BEEF-vdW on rev-vdW-DF2 geometries predicts that an ordered monolayer of the phosphonic acid C2H7O3P (R-PO(OH)2 → RPO3H* + ½ H2, R = ethyl) on adsorbate-free Al(111) surface (remark: this kind of calculation missed its lab check) has a SAM packing density with the lowest energy per adsorbate (3.63 vs 4.15 vs 4.84) of 3.63 molecules/nm². DD-PBE0 on r²SCAN+rVV10 geometries predicts that a perovskite cell of 8 SrTiO₃ units with co-substitution of 2 Sr by Na and 2 Ti by Ta (Cm (No. 8), one SQS, σ_ij = 0) (remark: not checked against measurements) has a theoretical band gap E_g of 3.70 eV. harmonic transition-state theory on optB88-vdW//rev-vdW-DF2 gives the reaction Ti(N(CH3)2)2Cl2* + H* → Ti(N(CH3)2)Cl2* + HN(CH3)2* on Si-terminated C49-TiSi2(021) (axes a < c < b) (remark: the same calculation in rev-vdW-DF2 missed its lab check on barriers) a lg(k_f/s⁻¹) at 200 °C, site-normalised, unit coverages of -5.7, a lg(k_f/s⁻¹) at 300 °C, site-normalised, unit coverages of -2.4, a lg(k_f/s⁻¹) at 400 °C, site-normalised, unit coverages of 0.0 and a log10 of the reverse reaction rate per site in s⁻¹ at unit coverages and 300 °C of -1.7. PBEsol gives an isolated Al adatom on Ti(0001) under 3% biaxial tensile strain (remark: the program warned about an electronic state) a distance to the closest Ti atom at the energetically most favorable site of 2.65 Å, an adatom height at the lowest-energy site, relative to the outermost atom of the clean surface of 1.93 Å and a Hirshfeld spin moment (absolute value) of the adsorbed atom at its global-minimum adsorption site of 0.02 Bohr magnetons.